Calculations on HfNb5Mo6 (P4/mmm) with r²SCAN yield a ρph(300 K) along the best-conducting direction (r2SCAN) of 15.22 micro-ohm cm, a maximum-to-minimum directional resistivity ratio from the r²SCAN functional of 2.52, a phonon contribution to the resistivity at 77 K (Ziman formula, r2SCAN meta-GGA) of 2.94 micro-ohm cm, a phonon-limited (1/ρ)(dρ/dT) at T = 300 K from r2SCAN of 0.362 % per K, a τ_Drude (300 K, r2SCAN) of 8.1 fs and an unscreened plasma frequency ωp from the r²SCAN functional of 5.63 eV.

Calculations on ThFeCoSi2 (I-4m2) with r²SCAN yield a ρph(300 K) along the best-conducting direction (r2SCAN) of 8.44 micro-ohm cm, a maximum-to-minimum directional resistivity ratio from the r²SCAN functional of 2.81, a phonon contribution to the resistivity at 77 K (Ziman formula, r2SCAN meta-GGA) of 1.95 micro-ohm cm, a phonon-limited (1/ρ)(dρ/dT) at T = 300 K from r2SCAN of 0.388 % per K, a τ_Drude (300 K, r2SCAN) of 24.0 fs and an unscreened plasma frequency ωp from the r²SCAN functional of 3.72 eV.

With r²SCAN, we obtain for Y3InS2 (P63/mmc) a ρph(300 K) along the best-conducting direction (r2SCAN) of 98.56 micro-ohm cm, a maximum-to-minimum directional resistivity ratio from the r²SCAN functional of 1.18, a phonon contribution to the resistivity at 77 K (Ziman formula, r2SCAN meta-GGA) of 23.26 micro-ohm cm, a phonon-limited (1/ρ)(dρ/dT) at T = 300 K from r2SCAN of 0.347 % per K, a τ_Drude (300 K, r2SCAN) of 5.5 fs and an unscreened plasma frequency ωp from the r²SCAN functional of 2.84 eV.

Calculations on AgAuZn2 (Fm-3m) with r²SCAN yield a ρph(300 K) along the best-conducting direction (r2SCAN) of 6.59 micro-ohm cm, a maximum-to-minimum directional resistivity ratio from the r²SCAN functional of 1.00, a phonon contribution to the resistivity at 77 K (Ziman formula, r2SCAN meta-GGA) of 1.45 micro-ohm cm, a phonon-limited (1/ρ)(dρ/dT) at T = 300 K from r2SCAN of 0.342 % per K, a τ_Drude (300 K, r2SCAN) of 8.6 fs and an unscreened plasma frequency ωp from the r²SCAN functional of 9.30 eV.

With r²SCAN, we obtain for ScZr2N3 (Pnnm) a ρph(300 K) along the best-conducting direction (r2SCAN) of 27.27 micro-ohm cm.

With r²SCAN, we obtain for Mo5GeB2 (I4/mcm) a ρph(300 K) along the best-conducting direction (r2SCAN) of 37.27 micro-ohm cm, a maximum-to-minimum directional resistivity ratio from the r²SCAN functional of 1.13, a phonon contribution to the resistivity at 77 K (Ziman formula, r2SCAN meta-GGA) of 5.40 micro-ohm cm, a phonon-limited (1/ρ)(dρ/dT) at T = 300 K from r2SCAN of 0.379 % per K, a τ_Drude (300 K, r2SCAN) of 5.2 fs and an unscreened plasma frequency ωp from the r²SCAN functional of 4.84 eV.

Calculations on VB3 (R-3m) with r²SCAN yield a ρph(300 K) along the best-conducting direction (r2SCAN) of 35.69 micro-ohm cm, a maximum-to-minimum directional resistivity ratio from the r²SCAN functional of 1.00, a phonon contribution to the resistivity at 77 K (Ziman formula, r2SCAN meta-GGA) of 1.56 micro-ohm cm, a phonon-limited (1/ρ)(dρ/dT) at T = 300 K from r2SCAN of 0.504 % per K, a τ_Drude (300 K, r2SCAN) of 10.1 fs and an unscreened plasma frequency ωp from the r²SCAN functional of 3.69 eV.

Calculations on Sc3HfN4 (Pm-3m) with r²SCAN yield a ρph(300 K) along the best-conducting direction (r2SCAN) of 11.18 micro-ohm cm, a maximum-to-minimum directional resistivity ratio from the r²SCAN functional of 1.00, a phonon contribution to the resistivity at 77 K (Ziman formula, r2SCAN meta-GGA) of 0.59 micro-ohm cm, a phonon-limited (1/ρ)(dρ/dT) at T = 300 K from r2SCAN of 0.517 % per K, a τ_Drude (300 K, r2SCAN) of 17.0 fs and an unscreened plasma frequency ωp from the r²SCAN functional of 5.08 eV.